Calculated properties

Crystal; Symmetry; Functional; Result
Ba7Ga10; R-3m; r2SCAN meta-GGA; "J_s 0.018 T; spin polarization at the Fermi level 5 %"
CrWO4 (chromium tungsten oxide); P21/c, monoclinic; r²SCAN+U; "unsigned on-site spin magnetic moment (Cr, w/ SOC) 2.50 μB; unsigned on-site spin magnetic moment (W, w/ SOC) 0.51 μB; spin contribution to the total magnetic moment with SOC 3.97 μB per formula unit"
SrBiMn2O6; Cm; HSE06 hybrid DFT; highest Mn on-site moment magnitude within atom-centered spheres 3.13 μB
C7H15BF3N3O3S; P-1, triclinic; r²SCAN+rVV10; "magnitude of C_Q(S) 4.86 MHz; frequency of the uppermost S NQR line 2.45 MHz"
La2PdGa2 intermetallic; C2/m, monoclinic; r2SCAN meta-GGA; "modulus of rigidity (G) 26.6 GPa; Young modulus 70.6 GPa; Poisson's ratio 0.33; ρ_calc 7.39 g cm⁻³; bulk modulus under hydrostatic loading 67.5 GPa; universal elastic anisotropy (A_U) 3.2"
CaCu6Au6 intermetallic; Immm, orthorhombic; r2SCAN meta-GGA; computed band gap 0.00 eV
Pb5V3O12F; P63/m, hexagonal; HSE06 hybrid DFT; "computed direct gap E_g^dir 4.25 eV; computed band gap including spin-orbit coupling 3.88 eV; computed lowest direct bandgap including spin-orbit interaction 4.09 eV"
C2H5LiS; P21/c, monoclinic; r²SCAN+rVV10 shifted to the HSE06 gap; "photon energy at which the direct absorption coefficient reaches 1 μm⁻¹ 4.77 eV; computed optical absorption onset relative to E_g 0.29 eV; photon energy at which the direct absorption coefficient reaches 10 μm⁻¹ 5.54 eV; direct absorption coefficient at 589 nm 0.00 per μm; η_max of an ideal 0.5 μm thick solar cell (direct transitions only) 0.0 %"
hexagonal YPdAl; P-62m; r2SCAN meta-GGA; worst-axis resistivity scaling figure of merit ρ_0 × λ 22.3 ×10⁻¹⁶ Ω m²
TaAu intermetallic; P4/nmm, tetragonal; r2SCAN meta-GGA; "plasma energy ħω_p 6.53 eV; square root of the mean-square Fermi velocity 6.49 ×10⁵ m/s; λ × ρ_0 8.49 ×10⁻¹⁶ Ω m²; minimum plasma frequency 5.12 eV; ω_p,max 7.14 eV; ρ × λ (best axis) 7.02 ×10⁻¹⁶ Ω m²"
Zr4Co3Ir intermetallic; Pmmm, orthorhombic; r2SCAN meta-GGA; "unsigned on-site spin magnetic moment (Co, w/ SOC) 1.59 μB; unsigned on-site spin magnetic moment (Ir, w/ SOC) 0.23 μB; spin contribution to the total magnetic moment with SOC 3.81 μB per formula unit"
SrSb2F10; Cc, monoclinic; HSE06 hybrid DFT; computed band gap 4.87 eV
Ti5Ni6Zn intermetallic; Immm, orthorhombic; r2SCAN meta-GGA; "ε_2 at 3 eV excluding the intraband (Drude) term 23; ε_2 at 5 eV excluding the intraband (Drude) term 8.4"
Ba2AtBrF2; P4mm, tetragonal; r²SCAN+rVV10; "mean Bader charge on barium atoms 1.61 e; mean Bader charge on astatine atoms -0.71 e; mean Bader charge on bromine atoms -0.80 e; mean Bader charge on fluorine atoms -0.86 e"
C16H19NO3; P-1, triclinic; r²SCAN+rVV10; splitting of the top two valence bands 0.41 eV
NbNi5Pt2 intermetallic; Pbam, orthorhombic; r2SCAN meta-GGA; ΔE_f -0.25 eV/atom